1. 180° domain wall on the (11-20) plane in wurtzite ZnS, the armchair inversion boundary, at +2% biaxial strain across the polar axis: r2SCAN (remark: not checked against measurements) E_DW 152.2 mJ/m², Peierls barrier of the domain wall per unit area 117.1 mJ/m², ΔP across the domain wall 121.1 μC cm⁻²
2. gaseous ZnPh2, name: diphenylzinc: ωB97M-V without VV10//ωB97X-D3(BJ) electric dipole moment 0.00 D